Calculated properties

With r²SCAN ΔSCF on r²SCAN+rVV10 geometries, we obtain for a surface Mo atom (bonded to H and 10 Mo, and to 2 B of the adsorbate; level with the adsorbate-free surface's top heavy atom) beside reacted B2H6 (split into B2H5 (on Mo) and H (on Mo)) on clean (110) surface of molybdenum (at a coverage of 0.89/nm²) (remark: its lab check passed, but had no case like this; other products may be lower) a BE(Mo 3d5/2) relative to the Fermi edge with single-line experimental calibration of 227.67 eV, a XPS chemical shift of Mo 3d5/2 from the substrate component of -0.23 eV, a ΔBE_initial(Mo 3d5/2) vs. substrate peak of -0.19 eV and a final-state (screening) contribution to the Mo 3d5/2 binding energy shift from the substrate line of -0.04 eV.
With ωB97X-D3(BJ), we obtain for gaseous RhF2⁻ (triplet, anion of: rhodium difluoride) a Hirshfeld charge q(Rh) of -0.08 e, a net charge on each F atom from Hirshfeld population analysis of -0.46 e, a Hirshfeld spin population on the Rh atom of 1.78 and a Hirshfeld spin density on each fluorine atom of 0.11.
With HISS, we obtain for chlorine substituting for oxygen in amorphous indium gallium oxide with In:Ga = 2:1 (O site originally coordinated by Ga (1.90 Å) and three In (2.14, 2.20, 2.43 Å), E_F at the CBM, referenced to ½Cl2 and ½O2) (remark: a learned potential made the glass; not checked against measurements; one site in one model) a formation energy in charge state +1 of 2.77 eV.
Calculations on Ru(CH2CHCH2) adsorbed on Ru(0001) with rev-vdW-DF2 yield a Bader net charge Q_ads of 0.07 e, a work function change upon adsorption at one adsorbate per 1.02 nm² of -0.65 eV and a highest harmonic wavenumber of the adsorbate of 3123 cm-1.
With r2SCAN, we obtain for an O atom (bonded to 2 In and 1 Ga; 3.10 Å from the defect) at an O vacancy (charge +2; the missing O was bonded to 1 In, 1 Ga and 1 Zn; nearest metals In at 2.2 Å, Zn at 2.2 Å, Ga at 2.8 Å, Zn at 3.1 Å and In at 3.5 Å) in amorphous InGaZnO4 with a low mass density of 5.24 g cm⁻³ (remark: not checked against measurements; a learned potential made the glass; includes a lasting rearrangement of the glass; without the cell's charged background, about 0.2 eV higher per unit of positive charge; with the core hole its sign may differ) a ΔE_B(O 1s, initial state) with respect to the pristine-film O average of 0.07 eV and an initial-state chemical shift of the O 1s XPS binding energy from the same atom's defect-free value of 0.20 eV.
Calculations on a monolayer of NbOBr2 isostructural with NbOI2 (at +4% strain along the halogen-bridged axis with the other axis held, relaxed from a polar start) with r²SCAN+rVV10 (remark: not checked against measurements) yield a lattice constant along the metal-oxygen chain axis of 3.869 Å, a lattice constant along the halogen-bridged axis of 7.279 Å, a height difference h between the uppermost and lowermost atomic planes of 4.15 Å, a metal dimerization (long minus short metal-metal distance across the halogen bridges) of 1.088 Å, an in-plane 2D polarization of 121 pC/m and a mean effective charge of a metal cation over its polar off-centre shift of 9.8 e.
Calculations on the reaction O-H* + Hf(OiPr)4 → O-Hf(OiPr)3* + iPrOH (Hf(OiPr)4 = tetraisopropoxohafnium) at a full inhibitor layer of acetic acid (bound by AcOH + OH* → C2H3O2* + H2O; 3.4 per nm²) on amorphous SiO2 surface bearing 4.1 OH groups per nm² (1.45 nm² slab cell, gas phase at 10 Pa) with transition-state theory on optB88-vdW//r²SCAN+rVV10 (remark: not checked against measurements; from a constrained structure, not a true saddle; one patch of a glass that a learned potential made; the slab has a lower form; the true top may be higher; with estimated vibrations) yield a k_B T² d ln k/dT for the reaction from the adsorbed state at 250 °C of 0.87 eV, a log10 of the forward rate constant from the adsorbed state (s⁻¹) at 250 °C of 5.6, a decadic logarithm of the reverse reaction rate constant, k in s⁻¹, at 250 °C of 9.1 and a log10 of the reaction probability per surface collision at 250 °C of -0.1.
Calculations on the removal of one surface atom as NiCl2(g) on initially bare NiAl(110), after adsorbing 17.3 Cl per nm² (0.92 nm² cell) with r²SCAN+rVV10 (remark: not checked against measurements; a rebuilt layer, which a real surface needn't reach; an upper bound) yield an E_removal (easiest site found, any ligands from the surface) of 3.37 eV.
Calculations on interstitial O paired with Ti substituting for Al in Al2Cu (No. 140) (θ phase structure, 96-site supercell, 3.96 Å apart, sharing no host neighbours, O beside 4 Al) with RPBE on rescaled r²SCAN geometries (remark: not checked against measurements; the interaction reaches far, so further shells and periodic images may matter) yield a binding energy E_b (positive values indicate an attractive interaction) of -0.155 eV.
Calculations on perovskite SrTiO3 with 1 Ta for Ti and 1 N for O in 4 formula units (lowest arrangement found, stress-free, space group P4, pseudocubic axes a ≤ b ≤ c, single domain at 0 K and fixed strain) with LDA (remark: the same calculation in r2SCAN+rVV10 missed its lab check; the cell is polar, so this may be a frozen ferroelectric's response; omits the quantum motion that keeps real SrTiO3 non-polar) yield a directionally averaged static relative permittivity ε_r of 153, a static dielectric constant ε_0 in the a direction of 178, a b-axis static dielectric constant of 178 and a c-axis static κ of 103.
With ωB97X-D3(BJ), we obtain for gaseous Ge(CH2SiMe3)Cl3⁻ (doublet, anion of: trichloro(trimethylsilylmethyl)germane) a largest chlorine–germanium–chlorine bond angle of 151 deg.
With optB88-vdW//r²SCAN+rVV10, we obtain for the reaction [C4H4N]* + HfCp(NMe2)3 → NMe2* + [C4H4N]Hf(C5H5)(NMe2)2* (HfCp(NMe2)3 = (cyclopentadienyl)tris(dimethylamido)hafnium) at a full inhibitor layer of pyrrole (bound by pyrrole → C4H4N* + ½ H2; 4.0 per nm²) on bare copper(111) (surface cell area 1.48 nm²) (remark: not checked against measurements; a surface atom is drawn up, over an unknown barrier) a ΔE, separated reactants → adsorbed products of -0.39 eV.
Calculations on the band of the symmetric N-H stretch of weakly hydrogen-bonded NH2 bonded to Si (one mode per cell) at the reacting site after the step N-H* + SiMe3Cl → N-SiMe2Cl* + CH4 on β-Si3N4(0001) with 6.0 NH2/nm² and 6.0 NH/nm² (1.5 nm² surface cell) with PBEsol (remark: the product may have lower forms) yield an average bond length for the stretching mode of 1.025 Å.
Calculations on P on Nb's site in ferroelectric LiNbO3 (R3c) with r2SCAN (remark: this charge state isn't settled) yield a nearest-neighbor P-O distance (charge state -2) of 1.64 Å and a distance of the P atom from the lattice site, charge -2 of 0.35 Å.
With RPBE//r²SCAN+rVV10, we obtain for initially clean Ge(100)-p(2×2) with buckled dimers after adsorption of 0.8 HBr molecules per nm² (1.28 nm² supercell) (remark: r2SCAN+rVV10 missed its lab check on level shifts) a vacuum level shift relative to the unmodified surface, referenced to the electrostatic potential deep in the slab of 0.26 eV.
Calculations on the reaction B-O + HF → B-F + H-O of one molecule with one B-O bond in Si30B8O72 glass (a borosilicate with cation ratio B:Si = 4:15) (prior to reaction, with the molecule alongside one representative 1.36 Å bond between the attacked B, bound to 3 O, and the leaving O, bridging 1 B and 1 Si at 143°) with r²SCAN+rVV10 (remark: the glass is a bond-switching model) yield a B(attacked)–O(leaving) distance of 1.35 Å, a B–F distance (attacked atom to the molecule's F) of 3.07 Å, an interatomic distance between the reacting molecule's F and the migrating H of 0.94 Å and a distance d(O–H) between the leaving and transferred atoms of 3.16 Å.